Calculated properties

## cesium hexafluorobromate in R-3m, uniaxial strain ∥ [0001]: +3%, transverse dimensions constant
DFT (r2SCAN) results
ΔE vs. the undeformed cell: -0.067 meV per atom
uniaxial stress (tension positive): 0.575 GPa